When a surface Ti atom (bonded to H and 8 Si, and to Si of the adsorbate; 0.1 Å above the adsorbate-free surface's top heavy atom) beside intact adsorbed SiH3(NiPr2) on clean (001) face of TiSi2 in the C54 structure (θ = 0.64 nm⁻²) is calculated with r²SCAN+rVV10 (remark: the thin slab distorts; the surface is metastable, as it has a lower form; a bond of the surface opens), the bond length Ti-H is 1.84 Å, the shortest bond length Ti-Si is 2.60 Å, the longest bond length Ti-Si is 2.85 Å and the bond length Ti-Si (to the adsorbate) is 2.62 Å.